First-principles data

Compound	Symmetry	Method	Result
RbGaBr3	P21/c	r2SCAN+rVV10	electron mass (at 18° from the normal to the ab plane) 1.4 m_e; electron mass (along b) 3.7 m_e; electron mass (at 18° from a) 9.8 m_e
ZnSnS3O12	R3c	DFT (r2SCAN)	density 3.36 g/cm³
Ga3PtMg2	P63/mmc	DFT (r2SCAN)	absorption of a small sphere in water (400 to 700 nm) 11 μm²/μm³; absorption of a small sphere in water (700 to 1350 nm) 4.1 μm²/μm³
VTi4N4	I4/m	DFT (r2SCAN)	absorption of a small sphere in water (400 to 700 nm) 19 μm²/μm³; absorption of a small sphere in water (700 to 1350 nm) 4.3 μm²/μm³